Simulation summary

* reaction SiCl* + H* → HCl* + Si* on Ru/Si-terminated CsCl-type RuSi(110): harmonic transition-state theory on r2SCAN+rVV10//rev-vdW-DF2 (remark: the same calculation in rev-vdW-DF2 missed its lab check on barriers) log10 of the forward rate constant in s⁻¹ at 200 °C, per site at unit coverages -5.7, log10 of the forward rate constant in s⁻¹ at 300 °C, per site at unit coverages -2.4, log10 of the forward rate constant in s⁻¹ at 400 °C, per site at unit coverages -0.1, log10 k_b (s⁻¹ per site, unit coverages) at 300 °C 10.9
* reaction MoH((CH3)3CN)2Cl* + H* → Mo((CH3)3CN)2Cl* + H2* on Mo(110): harmonic transition-state theory on RPBE//rev-vdW-DF2 (remark: a ligand is bound by another atom than usual; probably too high; only an estimate, as no saddle converged; further bonds break past the saddle) log10 of the forward rate constant in s⁻¹ at 200 °C, per site at unit coverages -1.9, log10 of the forward rate constant in s⁻¹ at 300 °C, per site at unit coverages 1.1, log10 of the forward rate constant in s⁻¹ at 400 °C, per site at unit coverages 3.2
* surface reaction Al(CH3)Cl2_ads → Al(CH3)Cl_ads + Cl_ads on single-crystal Rh(211): harmonic transition-state theory on RPBE//rev-vdW-DF2 log10 of the forward rate coefficient in s⁻¹ at 200 °C 11.8, log10 of the forward rate coefficient in s⁻¹ at 300 °C 11.8, log10 of the forward rate coefficient in s⁻¹ at 400 °C 11.9, log10 k_b (s⁻¹ per site, unit coverages) at 300 °C 8.0, log10 of the probability of reaction per surface impingement from the gas at 300 °C 0.0
* decomposition of adsorbed CH3N(C)CH2CNC to adsorbed CH3N(C)CH2C and adsorbed CN on the Ni(111) surface: harmonic transition-state theory on optB88-vdW//rev-vdW-DF2 (remark: the same calculation in rev-vdW-DF2 missed its lab check on barriers) log10 of the forward rate coefficient in s⁻¹ at 200 °C 8.8, log10 of the forward rate coefficient in s⁻¹ at 300 °C 9.6, log10 of the forward rate coefficient in s⁻¹ at 400 °C 10.2, log10 k_b (s⁻¹ per site, unit coverages) at 300 °C 5.7